Calculated properties

At the optB88-vdW level, InAlBAs3 (space group Pmn21) shows a calculated minimum direct energy gap of 0.450 eV.
According to optB88-vdW, TaCo3Zn2 (space group P4/mmm) has a net spin moment of 0.0 μB/atom.
At the DFT (LDA) level, LiTlS (space group P4/nmm) shows a cell volume per atom of 20 Å³ per atom.
According to DFT-HSE06, MgCd2ZnSe4 (space group P3m1) has a calculated minimum direct energy gap of 1.905 eV.
At the DFT-r2SCAN level, Ag (space group Fm-3m) shows an electron-phonon coupling constant λ of 0.142 and an electronic mean free path ℓ at 300 K of 49.32 nm. Experimentally, it has an electron–phonon coupling constant of 0.11 (tunnelling).
At the rVV10 level, TlF (space group P4/nmm) (at 1.5 GPa) shows a softest optical mode frequency at q = 0 (negative if unstable) of 41.23 1/cm.
According to PET-OMAD-S (machine-learned potential), hcp Cu (space group P63/mmc) has a bulk modulus K of 151 GPa. Measurements on Cu (Fm-3m) find a bulk modulus of 139 GPa (extrapolated to 0 K).
At the r2SCAN+SOC level, Rb2CdF6 (space group Fm-3m) shows a cell volume per atom of 18 Å³ per atom.